DFT results

A Bi dopant on a Sn site (next to 4 Sn) in rhombohedral SiSn (R3m) (1-in-16 replacement) was studied in GGA-PBEsol, where its ΔE_sub equals 0.60 eV.